First-principles data

r²SCAN+rVV10 gives KMoO2F (P3121) a spin polarisation of the current, negative for the minority spin of 98 %, a root-mean-square Fermi velocity of 3.00 10⁵ m/s, a lowest plasma frequency of any direction of 1.20 eV, a resistivity times mean free path of 88.8 10⁻¹⁶ Ω m², a resistivity times mean free path, along the best axis of 83.2 10⁻¹⁶ Ω m² and a resistivity times mean free path, along the worst axis of 102.8 10⁻¹⁶ Ω m². r²SCAN gives ScZr (P-6m2) a density of 4.72 g/cm³, an energy above competing phases of 37 meV/atom, a cohesive energy of 4.83 eV/atom and a states at Fermi level of 1.26 per eV per atom. r²SCAN+rVV10 gives MgTe9 (C2) (temperature: 300) a lattice thermal conductivity in its best direction at 300 K by the Boltzmann equation in r2SCAN of 0.74 W/(m K), a mean lattice thermal conductivity with one isotope of each element at 300 K by the Boltzmann equation in r2SCAN of 0.71 W/(m K), a share of the heat-carrying phonons' scattering that is by four-phonon collisions at 300 K by the Boltzmann equation in r2SCAN of 9.4 %, a free path beyond which half of the heat is carried at 300 K by the Boltzmann equation in r2SCAN of 11.6 nm, a lattice thermal conductivity along a at 300 K by the Boltzmann equation in r2SCAN of 0.70 W/(m K) and a lattice thermal conductivity along b at 300 K by the Boltzmann equation in r2SCAN of 0.73 W/(m K). HSE06 gives BiTa7O19 (P-6c2) a static dielectric constant of 53.0.